Calculations on an O vacancy occupied by two H in amorphous InGaZnO4 (mean value over the sites) with HSE06 (relaxed in HSE06) + transition-state theory with r2SCAN prefactors (remark: a learned potential made the glass; not checked against measurements) yield a log10 of the lowest-barrier hop's rate per second (charge 0, from two H on metals to one H on metal and a hydroxyl, at 100 °C) of -2.7 and a log10 of the lowest-barrier hop's rate per second (charge 0, from two H on metals to one H on metal and a hydroxyl, at 250 °C) of 1.9.
With r2SCAN, we obtain for a Sc_Ba center in rhombohedral BTO (R3m) a distance from the Sc atom to its nearest neighbour, O (charge +1) of 2.09 Å and a displacement of the Sc atom from the lattice site (charge +1) of 0.86 Å.
Calculations on phosphorus vacancy near the heterointerface of pseudomorphic In0.5Ga0.5P grown on GaAs(001) (distance into In0.5Ga0.5P from interface 1: 6.3 Å, first coordination shell of 2 Ga and 2 In) with HSE06 (remark: one site in one model; a metastable level; this method missed its lab check) yield a transition level above valence band of In0.5Ga0.5P (0/-1) of 1.19 eV and a transition level below conduction band of In0.5Ga0.5P (0/-1) of 0.57 eV.
Calculations on an In atom (bonded to 6 O at 2.11 to 2.64 Å) in amorphous In-Ga-Zn oxide (In:Ga:Zn = 3:2:1) (defect-free, quenched sample 3) with LAK on r2SCAN geometries (remark: such values missed their lab check, which had only other elements; a learned potential made the glass) yield a quadrupole coupling C_Q of ¹¹⁵In of 265 MHz.
Calculations on the splitting of surface-bound SiCl2CH3 into surface-bound SiClCH3 and one chlorine adatom on the molybdenum/silicon-terminated (110) face of tetragonal MoSi2 with harmonic transition-state theory on rev-vdW-DF2 (remark: this method missed its lab check on barriers) yield a log10 of the forward rate constant in s⁻¹ (200 °C) of 12.2, a log10 of the forward rate constant in s⁻¹ (300 °C) of 12.3, a log10 of the forward rate constant in s⁻¹ (400 °C) of 12.5 and a log10 of the backward rate constant in s⁻¹ (300 °C, per site at unit coverages) of 10.1.
Calculations on one impact of a neutral 50 eV Ar atom on α-cristobalite SiO2(101) with 4.9 single silanols per nm², after adding 2.5 HCl per nm² (incident along the normal, on a line that passes 1.64 Å from O 0.3 Å below the top and 1.97 Å from H at the top, slab at 0 K) with r2SCAN molecular dynamics (remark: one trajectory, not a mean) yield a greatest depth of the Ar (below the host's highest atom, negative above it) of 4.48 Å, a closest approach of the projectile to any H atom of 2.11 Å, a closest approach of the projectile to any O atom of 1.68 Å, a closest approach of the projectile to any Si atom of 1.55 Å, a greatest recoil energy of any of the slab's Si atoms of 4.67 eV and a greatest recoil energy of any of the slab's O atoms of 6.22 eV.
With LAK with a full core hole on r2SCAN geometries, we obtain for an O atom (of a hydroxyl; neighbours Zn at 1.97 Å (which has 4 O), Zn at 2.01 Å (5 O), Zn at 2.05 Å (4 O); H at 0.980 Å; 0.98 Å from the defect) at interstitial H (charge +1; as a hydroxyl; nearest metals Zn at 2.3 Å, Zn at 2.4 Å, Ga at 2.5 Å, Zn at 2.5 Å and Zn at 2.6 Å) in amorphous Ga-Zn oxide (Ga:Zn = 1:2) (remark: such values missed their lab check; a learned potential made the glass) a shift of the onset of the O K-edge absorption (relative to the same atom without the defect) of 2.67 eV and a shift of the centroid of the O K-edge absorption (relative to the same atom without the defect) of 1.06 eV.
With RPBE//rev-vdW-DF2, we obtain for the reaction Cu(hfac)2(g) + 3 (CH3)3CNH2(g) → Cu(s) + Hhfac(g) + 3 CH3C(CH2)CH3(g) + 3 HCN(g) + 2 CO(g) + 6 HF(g) (Hhfac: hexafluoroacetylacetone (enol), hfac: hexafluoroacetylacetonate) (remark: this method missed its lab check, putting depositions too far uphill) an electronic reaction energy of 3.77 eV, a reaction free energy with each gas at 1 bar (200 °C) of -5.60 eV, a reaction free energy with each gas at 1 bar (300 °C) of -7.36 eV and a reaction free energy with each gas at 1 bar (400 °C) of -9.11 eV.
With DD-PBE0 on HSE06 geometries, we obtain for the Al_Hf-v_O complex in polar orthorhombic hafnia (Pca21) (charge 0, spin 1/2, on the O site with 4 Hf at a mean 2.18 Å, about C1 symmetry, nucleus: O with 4 Hf at 2.12 to 2.22 Å, 2.21 Å from the atom with the most spin) (remark: the electron may be partly the host's own) an isotropic ¹⁷O hyperfine coupling a of -13.9 MHz, an axial ¹⁷O hyperfine coupling b (A∥ = a + 2b) of -3.87 MHz, a quadrupole coupling eQVzz/h of ¹⁷O of -1.43 MHz and a net spin on the atom (in its Voronoi cell) of 0.059 electrons.
Calculations on TiF4(ads) → TiF3(ads) + F(ads) on Ti5Si3(0001) with mixed Si/Ti termination with harmonic transition-state theory on RPBE//rev-vdW-DF2 (remark: the program warned about an electronic state; the saddle has no imaginary mode on a rigid slab) yield a log10 of the forward rate constant in s⁻¹ (200 °C) of 12.5, a log10 of the forward rate constant in s⁻¹ (300 °C) of 12.5, a log10 of the forward rate constant in s⁻¹ (400 °C) of 12.4 and a log10 of the backward rate constant in s⁻¹ (300 °C, per site at unit coverages) of 2.7.
With rev-vdW-DF2 with HSE06 band edges, we obtain for a substitutional erbium impurity at the indium site in w-indium nitride (with the pure elements as reservoirs) (remark: an unsure finite-size correction; the guest's 4f shell is frozen; not checked against measurements) a formation energy with Fermi level in mid gap of -3.05 eV and a most stable charge with Fermi level in mid gap of 0.00 e.
Calculations on the Mo_In-O_i complex in bixbyite indium(III) oxide (charge 0, spin 1/2, on the In site with 6 O at a mean 2.19 Å, about C1 symmetry, nucleus: O with 1 Mo at 1.80 Å and 2 In at 2.21 to 2.30 Å, part of the defect, 1.8 Å from the atom with the most spin) with r2SCAN on HSE06 geometries (remark: in a test radical the isotropic part was over 25% off the all-electron value) yield an isotropic ¹⁷O hyperfine coupling a of 4.12 MHz and an axial ¹⁷O hyperfine coupling b (A∥ = a + 2b) of 4.83 MHz.
With DD-r2SCAN, we obtain for the v_Ge-v_Ge complex in zinc-blende Si0.5Ge0.5 (F-43m) (atomically ordered alloy, net magnetization 0 μB/cell (q = 0), 1 μB/cell (q = -1)) (remark: the same atoms are lower as another defect; the spin is unsure; may be a broken-symmetry spin state; other motions may carry the capture; such barriers missed their lab check, and real ones can be far lower) a Marcus capture barrier (electron capture at charge 0) of 0.36 eV.
With r2SCAN ΔSCF, we obtain for an In atom (neighbours O at 2.06, 2.08, 2.10, 2.18 and 2.30 Å; nearest metal Zn at 3.04 Å) in a-InZnO (In:Zn = 1:3) (defect-free, melt-quenched sample 5) (remark: not checked against measurements; a learned potential made the glass) a core-level In 3d binding-energy shift (relative to its element's mean in the defect-free film) of 0.00 eV.
With HSE06-D3(BJ)//r2SCAN+rVV10 with a CCSD(T) cluster correction, we obtain for the etch step (*N)2(*NH)SiCl + H2O(g) → (*N)2SiCl(OH)···*NH2 (H2O adding across the Si-N back bond (to *NH)) on Cl/NH-terminated β-Si3N4(0001) (6.0 Cl/nm², 6.0 NH/nm²) (1.50 nm² supercell) (remark: not checked against measurements) an adsorption energy before reaction (negative if bound) of -0.15 eV.
With r2SCAN, we obtain for vacancy-mediated silver diffusion in cubic Mo3Al (Pm-3n) (substituting for Mo, as a complex with a vacant Mo site) a Bader charge of Ag (at the transition state) of -0.90 e, a magnetic moment of Ag (at the transition state) of 0 μB, a relaxation volume (at the transition state) of 2.0 Å³, a shortest Ag-Mo distance (at the transition state) of 2.63 Å and a shortest Ag-Al distance (at the transition state) of 2.64 Å.
With TASK, we obtain for interstitially incorporated O close to where the SiO2 film meets the 4H-SiC(1-100) substrate (0.1 Å past interface 2 into the amorphous SiO2, for q = +2 bound to 1 C + 2 Si, for q = -2 bound to 2 Si) (remark: one site in one model; a metastable level in HSE06; its rebonding leaves an atom further out short of a bond; its depth differs with its charge; the same calculation in HSE06 missed its lab check) a transition level above valence band of 4H-SiC (0/-1) of 2.61 eV and a transition level above valence band of 4H-SiC (-1/-2) of 1.18 eV.
With r2SCAN+rVV10 on rev-vdW-DF2 geometries, we obtain for an ordered monolayer of the carboxylic acid C9H18O2 (R-COOH → RCOO* + H*, R = octyl, H* on a surface anion) on bare MgO(100) (4.55 molecules per nm², 2 per cell) (remark: not checked against measurements) a reaction energy per molecule (from the uncoated surface and the gas, negative if favourable) of -2.25 eV.
Calculations on an O atom (bonded to 2 In and 2 Zn; 3.53 Å from the defect) at an O vacancy (charge +2; the missing O was bonded to 1 In and 2 Zn; nearest metals In at 2.2 Å, Zn at 2.7 Å, Zn at 2.8 Å, Zn at 2.8 Å and Zn at 3.0 Å) in amorphous multicomponent oxide with In, Ga and Zn cations in a mole ratio of 5:1:6 with HSE06 on r2SCAN geometries (remark: such values missed their lab check; a learned potential made the glass; includes a lasting rearrangement of the glass) yield a quadrupole coupling C_Q of ¹⁷O of 3.09 MHz.
Calculations on an In dangling-bond defect (two In–P back bonds, one In–O) in the interfacial region of HfO2 on In-terminated InP(001) (in the InP layer, 1.0 Å from its lower cation-terminated (001) boundary with HfO2 (interface 2)) with HSE06 (remark: one site in one model; the carrier is trapped on other atoms nearby) yield a net spin moment (charge state -1) of 0.00 μB, a length of the In atom's shortest bond, to O (charge state -1) of 2.110 Å and an intrinsic atomic orbital (IAO) charge of the In atom (charge state -1) of 0.74 e.
Calculations on the Sb_Si-Si_i complex in silicon-I (M_tot = 1 μ_B at q = +2, M_tot = 0 μ_B at q = +1) with HISS (remark: it has rearranged away from the named sites; the pair isn't bound at some charges) yield a mass-weighted displacement ΔQ between the charge states (+2/+1) of 2.11 amu^½ Å and a largest displacement of an atom between the charge states (+2/+1) of 0.33 Å.
With PBEsol, we obtain for the band of the Mo-O stretch of O bonded to two Co and Mo (one mode per cell) at the reacting site after the step MoO2Cl2 → MoO2Cl* + Cl* on Co(0001) with no preadsorbed species (0.8 nm² supercell) (remark: the product may have lower forms) a mean length of the stretching bonds of 1.847 Å.
With PBEsol, we obtain for hexagonal wurtzite Al0.67Sc0.33N with a cation-site Zn fraction of 8.33% and an anion-site O fraction of 8.33% (zero stress, one Al28Sc16Zn4N44O4 SQS supercell, coherent switching path through the planar layered-hexagonal structure) (remark: not checked against measurements) a switching barrier of 63.3 meV per formula unit and an energy of the reversed state relative to the start, with the dopants left in place of 16.0 meV per formula unit.
With r2SCAN, we obtain for a Ga atom (bonded to 5 O; 3.72 Å from the defect) at an O vacancy holding two H (charge +2; as one H on metal and a hydroxyl; the missing O was bonded to 2 In and 2 Ga; nearest metals Ga at 2.0 Å, In at 2.3 Å, Ga at 2.3 Å, In at 3.0 Å and In at 3.3 Å) in a-InGaO (In:Ga = 1:1) (remark: not checked against measurements; a learned potential made the glass; without the cell's charged background, about 0.2 eV higher per unit of positive charge; with the core hole its sign may differ) an initial-state Ga 1s binding-energy shift (relative to its element's mean in the defect-free film) of 0.32 eV and an initial-state Ga 1s binding-energy shift (relative to the same atom without the defect) of 0.07 eV.